Computed values

At the vdW-DF-cx level, cubic Ag5 Y1 (F-43m) shows an electronic density of states near the Fermi level (within about 0.4 eV) of 0.498 states/eV per atom.
At the DFT-r2SCAN level, MnZn6Ga6 (C2/m) shows an average distance from Ga to its 11 nearest neighbors of 2.793 angstrom and an average distance from Zn to its 11 nearest neighbors of 2.772 angstrom.
At the DFT-PBEsol level, a (11-20) slab of rhombohedral Cu2 Ni1 Sr1 (R-3m) (8.2 Å film) shows an E_surf of 1.25 J m⁻².
At the DFT-HSE06 level, Nb substituting for Se in Li4SeO5 (C2/c) (1 in 4) shows a computed largest gap near EF of 4.483 eV, a computed E_gap (HOMO-LUMO) of 0.225 eV, a total magnetization of the cell of 1 μB and a largest local spin magnetic moment μ_spin of 0.249 μB.
At the DFT-PBEsol level, the (100) surface of CaMnNiP2 (I-4m2) (5.7 Å film) shows an electronic density of states near the Fermi level (within about 0.2 eV) of 0.629 states/eV per atom, a spin polarisation near the Fermi level of -7.76 % and a largest local spin magnetic moment μ_spin of 2.255 μB.
According to DFT-HSE06, cubic Be1 Cd3 Se4 (P-43m) has a computed band-gap energy of 2.12 eV.
At the HISS level, a neutral La vacancy in Mg3La3AuIn2 (P31m) (27-atom cell) shows an electronic density of states near the Fermi level (within about 0.4 eV) of 0.690 states/eV per atom.
According to MS0, Ti substituting for Hf in cubic Al4 Hf1 Ta1 (F-43m) (1 in 4) has a power reflection coefficient at 589 nm of 54.84 %, a real part of the complex refractive index at 589 nm of 4.149, a 589 nm extinction coefficient of 3.200, a real part of the complex refractive index at 193 nm of 1.405 and a 193 nm extinction coefficient of 2.856.
At the DFT-PBEsol level, the (110) surface of CaLaZnIn (F-43m) (5.3 Å film) shows an electronic density of states near the Fermi level (within about 0.2 eV) of 0.704 states/eV per atom.
At the r2SCAN+D3(BJ) level, a sheet of orthorhombic ordered GaSe0.5S0.5 (Imm2) (2 layers) shows an electron affinity χ of 3.67 eV.
According to HISS, a (100) slab of monoclinic Co1 Ni1 Pd1 (C2/m) (15.9 Å film) has a work function Φ of 4.38 eV.
At the SCAN+rVV10 level, MgVN2 (R-3m) shows a computed band-gap energy of 0.00 eV.